Calculated properties

According to r²SCAN, the complex formed by a S dopant on an O site and a W dopant on a Hf site in baddeleyite-type hafnia (O site (3 × Hf, 2.04–2.14 Å), q = +2) (remark: such values missed their lab check) has an initial-state O 1s core-level binding-energy shift relative to the perfect crystal (single atom 2.1 Å from the defect center, lower value of the 2 inequivalent sites at that distance) of 0.64 eV, an initial-state O 1s core-level binding energy shift relative to the pristine crystal for an atom 2.1 Å from the defect center (higher value of 2 inequivalent site types at that distance) of 0.99 eV, an initial-state O 1s core-level binding-energy shift relative to the perfect crystal (single atom 2.2 Å from the defect center, lower value of the 2 inequivalent sites at that distance) of 0.90 eV, an initial-state O 1s core-level binding energy shift relative to the pristine crystal for an atom 2.2 Å from the defect center (higher value of 2 inequivalent site types at that distance) of 1.74 eV, an initial-state O 1s BE shift vs. pristine bulk (one atom, 2.8 Å from defect center) of 1.36 eV and an initial-state O 1s BE shift vs. pristine bulk (one atom, 3.0 Å from defect center) of 1.23 eV.
At the r²SCAN level, Hf on Y's site next to a vacancy of O in cubic Y2O3 in Ia-3 (charge -1, on the Y site with 6 O at 2.25 to 2.33 Å) (remark: such values missed their lab check) shows an initial-state O 1s BE shift vs. pristine bulk (one atom, 2.2 Å from defect center) of 0.10 eV, an initial-state O 1s BE shift vs. pristine bulk (one atom, 2.3 Å from defect center) of -0.16 eV, an initial-state O 1s BE shift vs. pristine bulk (one atom, 2.4 Å from defect center) of -0.02 eV, an initial-state O 1s BE shift vs. pristine bulk (one atom, 2.6 Å from defect center) of 0.07 eV, an initial-state O 1s BE shift vs. pristine bulk (one atom, 3.1 Å from defect center) of -0.09 eV and an initial-state O 1s BE shift vs. pristine bulk (one atom, 3.4 Å from defect center) of -0.11 eV.
According to r²SCAN, the complex formed by a Ga dopant on an Al site and a Zr dopant on an Al site in α-aluminum oxide in R3̄c (defect charge of +1) (remark: such values missed their lab check) has an average change in oxygen 1s binding energy from its perfect-crystal value for 3 atoms 1.5 Å from the defect center (initial-state approximation) of 0.68 eV, an average change in oxygen 1s binding energy from its perfect-crystal value for 3 atoms 2.8 Å from the defect center (initial-state approximation) of 0.64 eV and an average change in oxygen 1s binding energy from its perfect-crystal value for 3 atoms 2.9 Å from the defect center (initial-state approximation) of 0.86 eV.
According to r²SCAN, the complex formed by an In dopant on a Ga site and a Si dopant on a Ga site in monoclinic gallium(III) oxide (charge state +1, at two Ga sites coordinated by 6 O at 1.94–2.07 Å and 4 O at 1.84–1.87 Å, respectively) (remark: such values missed their lab check) has an initial-state O 1s BE shift vs. pristine bulk (one atom, 0.9 Å from defect center) of 0.86 eV, an initial-state O 1s BE shift vs. pristine bulk (one atom, 2.2 Å from defect center) of 0.85 eV, an initial-state O 1s BE shift vs. pristine bulk (one atom, 2.3 Å from defect center) of 0.26 eV, an initial-state O 1s BE shift vs. pristine bulk (one atom, 2.4 Å from defect center) of 0.35 eV, an initial-state O 1s BE shift vs. pristine bulk (one atom, 2.8 Å from defect center) of 0.74 eV and an average change in oxygen 1s binding energy from its perfect-crystal value for 2 atoms 2.9 Å from the defect center (initial-state approximation) of 0.45 eV.
According to r²SCAN, the complex formed by a Hf dopant on a La site and a Sr dopant on a La site in A-type lanthana (O site (4 × La, 2.37–2.45 Å), q = 0) (remark: such values missed their lab check) has an initial-state O 1s BE shift vs. pristine bulk (one atom, 1.3 Å from defect center) of 0.01 eV, an initial-state O 1s BE shift vs. pristine bulk (one atom, 2.2 Å from defect center) of 0.18 eV, an initial-state O 1s BE shift vs. pristine bulk (one atom, 2.3 Å from defect center) of -0.28 eV, an initial-state O 1s BE shift vs. pristine bulk (one atom, 2.8 Å from defect center) of 0.17 eV, an initial-state O 1s core-level binding-energy shift relative to the perfect crystal (single atom 3.1 Å from the defect center, lower value of the 2 inequivalent sites at that distance) of -0.18 eV and an initial-state O 1s core-level binding energy shift relative to the pristine crystal for an atom 3.1 Å from the defect center (higher value of 2 inequivalent site types at that distance) of 0.22 eV.
At the r²SCAN level, the complex formed by an As dopant on a Ge site and a Si dopant on a Ge site in rutile germania in P4₂/mnm (defect charge of -1) (remark: such values missed their lab check) shows an average change in oxygen 1s binding energy from its perfect-crystal value for 2 atoms 1.2 Å from the defect center (initial-state approximation) of -0.90 eV, an average change in oxygen 1s binding energy from its perfect-crystal value for 2 atoms 2.3 Å from the defect center (initial-state approximation) of -0.48 eV, an average change in oxygen 1s binding energy from its perfect-crystal value for 2 atoms 2.5 Å from the defect center (initial-state approximation) of -0.52 eV, an average change in oxygen 1s binding energy from its perfect-crystal value for 2 atoms 3.0 Å from the defect center (initial-state approximation) of -0.34 eV, an average change in oxygen 1s binding energy from its perfect-crystal value for 2 atoms 3.3 Å from the defect center (initial-state approximation) of -0.80 eV and an average change in oxygen 1s binding energy from its perfect-crystal value for 2 atoms 3.6 Å from the defect center (initial-state approximation) of -0.17 eV.
At the r²SCAN level, Si on Hf's site next to Ta on Hf's site in HfZrO4 in Pc (polar orthorhombic phase, Hf and Zr in alternate (001) planes, charge -1) (remark: such values missed their lab check) shows an initial-state O 1s BE shift vs. pristine bulk (one atom, 3.2 Å from defect center) of 0.00 eV, an initial-state O 1s BE shift vs. pristine bulk (one atom, 3.3 Å from defect center) of -0.69 eV, an initial-state O 1s BE shift vs. pristine bulk (one atom, 3.5 Å from defect center) of -0.11 eV, an initial-state O 1s core-level binding-energy shift relative to the perfect crystal (single atom 3.6 Å from the defect center, lower value of the 2 inequivalent sites at that distance) of -0.73 eV, an initial-state O 1s core-level binding energy shift relative to the pristine crystal for an atom 3.6 Å from the defect center (higher value of 2 inequivalent site types at that distance) of 0.15 eV and an initial-state O 1s BE shift vs. pristine bulk (one atom, 3.8 Å from defect center) of 0.19 eV.
According to r²SCAN, a Pb dopant on a Mg site in periclase (magnesium oxide) (defect charge of 0) (remark: such values missed their lab check) has an average change in oxygen 1s binding energy from its perfect-crystal value for 6 atoms 2.3 Å from the defect center (initial-state approximation) of -0.11 eV.